Computed values

Within GGA-PBEsol, tetragonal Co-Al compound CoAl$_4$(001) (No. 87) (3.8 Å film) is found to have a surface energy γ of 1.15 J m⁻².

Within LDA, the (11$\bar{2}$0) face of trigonal calcium zinc antimonide (CaZn$_2$Sb$_2$) (No. 164) (4.4 Å film) is found to have a surface energy γ of 0.58 J m⁻².

Within MACE-MPA-0 (machine-learned potential), orthorhombic Fe-Co compound FeCo$_3$(110) (No. 47) (6.0 Å film) is found to have a surface energy γ of 2.13 J m⁻².

Within GGA-PBE, the (11$\bar{2}$0) face of trigonal yttrium aluminum nitride (YAl$_3$N$_4$) (No. 156) (4.9 Å film) is found to have a surface energy γ of 1.37 J m⁻².